Calculated properties

[DFT (PBEsol)] corundum-type Ga2O3, B(Ga), q = +4, B displaced from the lattice site after relaxation: distance r(B–O) to the 6th nearest O (counting atoms neighbouring B or its site before relaxation) = 2.50 Å